Computed values

Within HSE06, a (11-20) slab of PdAuSnSb (thickness ≈ 8 Å, Pb substituted for the outermost Sn) is found to have a computed bandgap of 0.00 eV. An atomically thin sheet of Zr3NbTe8 [R-3m] (1L nanosheet) was studied in LDA (remark: doubtful), where its near-Fermi-level density of states (DOS, window half-width ≈ 0.2 eV) equals 0.269 states/eV per atom. The (110) surface of YScInAl [F-43m] (5.0 Å film) was studied in v2-sregTM, where its electron work function equals 3.48 eV. Within LDA, the Vac_P (q = 0) defect (next to 1 B) in Ga3Al2B3P8 [P222] (32 atoms/cell) (remark: doubtful) is found to have a total magnetization of the cell of 0.000 Bohr magnetons and a max. atomic spin moment m_s of 0.000 Bohr magnetons. Within MACE-MPA-0 (machine-learned potential), NbRhAs2 [Pnma] is found to have a VRH shear modulus G of 67.73 GPa, a Hill Young's modulus E_H of 176.4 GPa, a VRH Poisson's ratio of 0.303, a polycrystalline longitudinal sound velocity of 5.208 km/s, a polycrystalline transverse sound velocity of 2.771 km/s and an elastic-constant Debye temperature T_D of 363.8 K. Within vdW-DF3-opt1, the N_i (q = 0) defect in NbMoPt14 [P4/mmm] (relative to the pure elements, supercell of 32 atoms) (remark: doubtful: it includes the strain energy of another functional's geometry) is found to have a ΔE_f of 2.05 eV. A (100)-oriented surface of MgHfZn [P4/nmm] (6.4 Å slab) was studied in HSE06, where its computed bandgap equals 0.00 eV. Within HSE06, the Hg_In defect in Mg2La3In [C2/m] (1 of 4 replaced) is found to have a near-Fermi-level density of states (DOS, window half-width ≈ 0.4 eV) of 0.804 states/eV per atom. The Cl_O defect in La3SnO [R-3m] (1 of 7 replaced) was studied in TM (remark: doubtful: it includes the strain energy of another functional's geometry), where its substitution energy equals 3.90 eV. Within PBEsol, a (100)-oriented surface of Mg3S2Se [Immm] (3.7 Å slab) is found to have a surface energy of 0.69 J/m2. Within PBEsol, a (100)-oriented surface of In4PAs2Sb [I-42m] (12.3 Å slab) is found to have a computed bandgap of 0.00 eV. The O_N defect in Ba2RhBiN [P4/mmm] (1 of 6 replaced) was studied in HSE06, where its substitution energy equals -2.65 eV. Fe4Rh5Zn [P4/mmm] was studied in PET-OMat-S (machine-learned potential), where its formation energy from the elements equals -0.12 eV/atom. Cs2CdGeTe4 [I-42m] was studied in PBEsol (remark: without LO-TO splitting), where its top zone-centre optical mode equals 219 cm⁻¹. Within PBEsol, the Vac_Ti (q = 0) defect in TiRh4Al5 [P4/mmm] (40 atoms/cell) is found to have a near-Fermi-level density of states (DOS, window half-width ≈ 0.4 eV) of 0.397 states/eV per atom. PdNi5Te8 [F-43m] was studied in PBEsol, where its formation energy from the elements equals -0.25 eV/atom. Within PBEsol, H substituting for O (4-fold site) in Zr3GeO8 [Fmm2] (1 in 16) is found to have a substitution energy of 5.23 eV. Within PBEsol, Ag8Ga [I4/mmm] (remark: without LO-TO splitting) is found to have a top zone-centre optical mode of 159 cm⁻¹. Within r2SCAN+D3(BJ)-ATM, a (010)-oriented surface of BaVSn2F8 [P-1] (16.5 Å slab) is found to have a valence band maximum below the vacuum level of 3.13 eV. A (001) film of Y5InTe4 (about 9 Å thick (on the ordered crystal's own axes), with Tl for the outermost In) was studied in BEEF-vdW, where its computed bandgap equals 0.00 eV. Within r²SCAN, the Ca_Ba defect in NiAs-type barium monoxide (1 of 18 replaced) is found to have a unit-cell parameter a of 3.766 angstrom, a lattice parameter c of 6.573 angstrom, a doped-site bond distance d_avg, averaged over the 6 nearest neighbours of 2.544 angstrom and a volume change per atom of -1.760 %. Ba4Sr4SiGe3 [P-43m] was studied in LDA (remark: doubtful: the gap is so narrow that the bands may be crossed or inverted), where its computed bandgap equals 0.10 eV. Within HSE06, a neutral Y-on-Sc antisite (site 1 of 2) in Y3Sc4N7 [R-3m] (42-atom cell, from the pure elements) (remark: doubtful: it includes the strain energy of another functional's geometry) is found to have a ΔE_f of 0.53 eV. Within WC, a (001)-oriented surface of Sc2NO [C2/c] (11.1 Å slab) is found to have a near-Fermi-level density of states (DOS, window half-width ≈ 0.2 eV) of 0.281 states/eV per atom.